Crystal; Symmetry; Method; Remark; Highest phonon wavenumber at q = 0 (without LO–TO splitting) [cm⁻¹]
BeCd2S3; Cmc21; PBEsol; without LO-TO splitting; 537